- V2O2(AsO4) (P212121): r2SCAN+U bulk elastic modulus 125 GPa
- Ga<sub>4</sub>IrRu<sub>2</sub> (I4/mmm, tetragonal): r2SCAN meta-GGA bulk elastic modulus 195 GPa
- RhLaAsN (P4/nmm, tetragonal): r2SCAN meta-GGA bulk elastic modulus 145 GPa
- BaV(AsO4)2 (C2/m): r2SCAN+U bulk elastic modulus 59 GPa